{"formula": "step in which adsorbed PtF6 and adsorbed Al react to give adsorbed PtF5 and adsorbed AlF on Pt(111)", "xc": "r2SCAN+rVV10//rev-vdW-DF2", "remark": "the same calculation in rev-vdW-DF2 missed its lab check; a lower minimum lies just before the saddle; no saddle was found on the path; the top lies below the separated reactants or products", "Ea along the proposed path (from separately adsorbed reactants) [eV]": -0.25}
{"formula": "the reaction Ni(tmeda)Cl* + AlH(CH3)2Cl* → NiH(tmeda)Cl* + Al(CH3)2Cl* on Al-terminated NiAl(100)", "case": "tmeda: tetramethylethylenediamine", "xc": "RPBE//rev-vdW-DF2", "remark": "a bond is so stretched that an adsorbate may be little more than its pieces; the barrier may be far too high, as the path may not begin at the reactant's lowest pose; no saddle, as the path falls straight to the products", "Ea along the proposed path (from separately adsorbed reactants) [eV]": 0.83}